Calculated properties

With HSE06 (partly with r²SCAN force constants) + T-matrix and Boltzmann transport, we obtain for Fe on Si's site in 4H-SiC [P63mc] (4H polytype, hexagonal (h) Si site, charge -1, 5 unpaired electrons, no free-carrier scattering, 1e20 defects/cm³, averaged over directions) (remark: the same calculation in r2SCAN missed its lab check on dopants that give free carriers; the defect's scattering is probably a little low; leaves out scattering by the defect's spin or reorientation) a lattice thermal conductivity κ_L at room temperature for a boundary mean free path of 20 nm of 26.1 W/(m·K), a lattice thermal conductivity κ_L at room temperature for a boundary mean free path of 100 nm of 57.2 W/(m·K) and a lattice thermal conductivity κ_L at room temperature for a boundary mean free path of 1000 nm of 112 W/(m·K).